## LuBiAl2O6 (R3)
DFT-r2SCAN results
computed widest gap near the Fermi level: 3.504 eV
computed gap between filled and empty levels: 3.504 eV

## Li3Sb (P63/mmc), Mg substituting for Li (9-fold site), 1.85% Mg
HSEsol results
remark: doubtful: the step to a band edge, which was taken from another method's bands, may not hold here
computed widest gap near the Fermi level: 0.324 eV
computed gap between filled and empty levels: 0.000 eV
measured: Li3Sb (hexagonal, P63/mmc): band gap = 1.0 eV (n-type)

## calcite-type ScBO3 (#167), beryllium incorporated on the boron sublattice, 1 in 6
DFT-PBE results
computed widest gap near the Fermi level: 4.159 eV
computed gap between filled and empty levels: 0.000 eV

## ferroelectric LiTaO3 (#161), hafnium incorporated on the tantalum sublattice, 12.5% Hf
BLYP results
computed widest gap near the Fermi level: 3.481 eV
computed gap between filled and empty levels: 0.000 eV
measured: undoped LiTaO3 (R3c): band gap = 4.8 eV

## ScInGaN3 (Imm2), neutral N interstitial, under -2.4% of biaxial strain in the (001) plane ({001} on the underlying tetragonal axes), 30-atom cell
DFT (LDA) results
computed widest gap near the Fermi level: 0.488 eV
computed gap between filled and empty levels: 0.226 eV

## AlAs (#36), under -1% of biaxial strain in the (10-10) plane
DFT (LDA) results
computed widest gap near the Fermi level: 1.505 eV
computed gap between filled and empty levels: 1.505 eV
measured: unstrained AlAs (F-43m): band gap = 2.16 eV (298 K)

## Sn2SiGeO8 (#71), phosphorus incorporated on the oxygen sublattice (next to 1 Ge, 1 Si and 1 Sn), 1 in 16
DFT-r2SCAN results
computed widest gap near the Fermi level: 0.770 eV
computed gap between filled and empty levels: 0.770 eV

## In6As5Sb (#156)
r2SCANh results
computed widest gap near the Fermi level: 0.278 eV
computed gap between filled and empty levels: 0.278 eV

## In2GaB3N3P3 (#157), neutral interstitial boron, 36-atom cell
DFT-PBE results
computed widest gap near the Fermi level: 0.242 eV
computed gap between filled and empty levels: 0.000 eV

## YScInN3 (#156), neutral vacancy on the indium sublattice (site 2 of 2), 36-atom cell
DFT (LDA) results
remark: doubtful: the moment doesn't fit the electron count, so bands are partly filled on this k-mesh
computed widest gap near the Fermi level: 1.099 eV
computed gap between filled and empty levels: 0.000 eV

## MgZn2Te3 (#156)
DFT-r2SCAN results
computed widest gap near the Fermi level: 1.882 eV
computed gap between filled and empty levels: 1.882 eV

## TiSn3O8 (#21)
r2SCAN+D3(BJ)-ATM results
computed widest gap near the Fermi level: 3.417 eV
computed gap between filled and empty levels: 3.417 eV

## Mg5ZnSe6 (#123), gallium incorporated on the zinc sublattice, 1 in 4
DFT-r2SCAN results
computed widest gap near the Fermi level: 0.281 eV
computed gap between filled and empty levels: 0.000 eV

## SnGeO4 (Cmmm)
PBE0 results
computed widest gap near the Fermi level: 3.531 eV
computed gap between filled and empty levels: 3.531 eV

## MgCdZn2S4 (#156), neutral vacancy on the cadmium sublattice, under +1.5% of biaxial strain in the (0001) plane, 32-atom cell
DFT (LDA) results
computed widest gap near the Fermi level: 1.612 eV
computed gap between filled and empty levels: 0.000 eV

## cubic perovskite BaZrO3
HSE06@PBE results
computed widest gap near the Fermi level: 4.979 eV
computed gap between filled and empty levels: 4.979 eV
measured: band gap = 5.3 eV (cubic perovskite)

## InS (#160), neutral vacancy on the sulfur sublattice (site 1 of 2), 28-atom cell
HSE06@PBE results
computed widest gap near the Fermi level: 1.498 eV
computed gap between filled and empty levels: 1.498 eV
measured: undoped InS (β, orthorhombic, Pnnm): band gap = 2.07 eV (indirect)

## Cd8Zn3HgS2Se10 (#1)
RPBE results
computed widest gap near the Fermi level: 0.862 eV
computed gap between filled and empty levels: 0.862 eV

## Gd2O3 (#206), yttrium incorporated on the gadolinium sublattice (site 2 of 2), 1 in 16
DFT-HSE06 results
computed widest gap near the Fermi level: 5.093 eV
computed gap between filled and empty levels: 5.093 eV
net spin moment of the cell: 105 μB
largest spin moment on one atom: 6.869 μB
measured: undoped Gd2O3 (bixbyite, Ia-3): band gap = 5.3 eV

## VCoSi (#216), tin incorporated on the silicon sublattice, 1 in 8
DFT (LDA) results
computed widest gap near the Fermi level: 0.528 eV
computed gap between filled and empty levels: 0.528 eV

## Hf2ZrTiO8 (#6), tantalum incorporated on the hafnium sublattice (site 1 of 2), 1 in 4
DFT-PBEsol results
computed widest gap near the Fermi level: 3.226 eV
computed gap between filled and empty levels: 0.000 eV

## ScInGa2O6 (P3m1)
r2SCANh results
computed widest gap near the Fermi level: 3.442 eV
computed gap between filled and empty levels: 3.442 eV

## HfZrSi2O8 (#119), neutral vacancy on the silicon sublattice (site 1 of 2), 36-atom cell
PBE0 results
computed widest gap near the Fermi level: 3.587 eV
computed gap between filled and empty levels: 0.542 eV
net spin moment of the cell: 4 μB
largest spin moment on one atom: 0.868 μB

## GaSe, neutral vacancy on the selenium sublattice in a sheet, 32-atom cell
DFT-r2SCAN results
computed widest gap near the Fermi level: 1.756 eV
computed gap between filled and empty levels: 1.756 eV